Task: estimate the r²SCAN result for monoclinic AgVTe3O12 (P2).
Answer: net moment 0.00 μB/atom

Task: estimate the PBEsol result for FeCo2NiB2 (Cm).
Answer: net moment 0.67 μB/atom

When unstrained AlNi3 (Pm-3m) is measured, the saturation moment per atom is 0.0563 μB (magnetization measurement).
Task: estimate the r²SCAN+rVV10 result for gamma′-AlNi3 (Pm-3m) (with the lattice vectors of MnNi3).
Answer: net moment 0.22 μB/atom

Task: estimate the WC result for Cs2MnTe2 (Ibam).
Answer: net moment 1.00 μB/atom

Q: What does LDA give for tetragonal Rh2Cu (I4/mcm) ((100)-plane biaxial strain: +1.5%)?
A: The net moment is 0.45 μB/atom.

Q: What does PBE give for orthorhombic NiS (Cmc21) (with the lattice vectors of MnS)?
A: The net moment is 0.00 μB/atom.

Task: estimate the PW91 result for rhombohedral Bi2FeAlO6 (R3).
Answer: net moment 0.50 μB/atom

Task: estimate the PBEsol result for rhombohedral Mn5S4Se (R3m) (with the lattice vectors of Cd5S4Se).
Answer: net moment 2.50 μB/atom

Q: What does PBEsol give for tetragonal Sr2ZrRuO6 (I4/m) ((001)-plane biaxial strain: +2.4%)?
A: The net moment is 0.20 μB/atom.

Task: estimate the PBE result for orthorhombic TiTaO4 (Cmmm) (-2% [010] uniaxial strain).
Answer: net moment 0.12 μB/atom

Q: What does r²SCAN+rVV10 give for trigonal PtCoAl (P3m1)?
A: The net moment is 0.48 μB/atom.

Task: estimate the r²SCAN result for orthorhombic Ba4Y2Co6O13 (Fmmm).
Answer: net moment 0.00 μB/atom

Task: estimate the PBEsol result for monoclinic MoNbTi2O8 (C2/m) (external pressure of 8 GPa).
Answer: net moment 0.11 μB/atom

When Mn3SnN (perovskite, Pm-3m) at ambient pressure is measured, the saturation moment per atom is 0.396 μB (ferromagnetic, per Mn atom).
Task: estimate the PBE result for Mn3SnN (R-3m) (at 12 GPa).
Answer: net moment 0.00 μB/atom

Q: What does PBE give for monoclinic Mg4Cr3B5 (C2/m)?
A: The net moment is 0.00 μB/atom.

Q: What does r²SCAN give for monoclinic Sr3Fe2MoO9 (C2/m)?
A: The net moment is 0.33 μB/atom.

Q: What does r²SCAN give for hexagonal Co2AgCu (P-6m2)?
A: The net moment is 0.91 μB/atom.

Q: What does PBEsol give for Co3NiSi2 (Amm2) (on the lattice of Co3NiAl2)?
A: The net moment is 0.42 μB/atom.

In experiments on Fe5Si3 (P63/mcm), the saturation moment per atom is 0.606 μB (D8_8 (Mn5Si3 type), 0 K).
Q: What does LDA give for Fe5Si3 (P63/mcm)?
A: The net moment is 0.96 μB/atom.

Task: estimate the r²SCAN result for tetragonal CrMoO5 (P4/n).
Answer: net moment 0.29 μB/atom

Q: What does PBE+U give for orthorhombic Mg2V2CrO8 (Cmce)?
A: The net moment is 0.31 μB/atom.

Task: estimate the r²SCAN result for Bi2RuFeO6 (R3).
Answer: net moment 0.41 μB/atom

Task: estimate the PBEsol result for MnFeNi2 (Pmmm) (+1.5% biaxial strain in the (010) plane).
Answer: net moment 0.00 μB/atom

Q: What does PBEsol give for tetragonal TiVO4 (P-421m) (+1.5% [110] uniaxial strain)?
A: The net moment is 0.17 μB/atom.

In the lab, RbNiF3 (P63/mmc) shows a saturation moment per atom of 0.152 μB (6H).
Task: estimate the PBE+U result for hexagonal RbNiF3 (P63/mmc).
Answer: net moment 0.00 μB/atom

Task: estimate the PBE result for tetragonal Mn2GaAl2Ge (P4mm) ((001)-plane biaxial strain: -1.6%).
Answer: net moment 0.65 μB/atom

Task: estimate the LDA result for cubic NiCu (Pm-3m).
Answer: net moment 0.06 μB/atom

Task: estimate the PBEsol result for corundum V2O3 (-1.2% [0001] uniaxial strain).
Answer: net moment 0.43 μB/atom

Task: estimate the HSE06 result for MnFeNiAl (F-43m).
Answer: net moment 1.03 μB/atom

Task: estimate the RPBE result for tetragonal Mn2BiCl (P4mm).
Answer: net moment 0.00 μB/atom

Q: What does PBE give for monoclinic CrGa4 (C2/m) ((001)-plane biaxial strain: -2%)?
A: The net moment is 0.00 μB/atom.

Q: What does PBE give for orthorhombic LiBa2V2Ge (Fddd)?
A: The net moment is 0.00 μB/atom.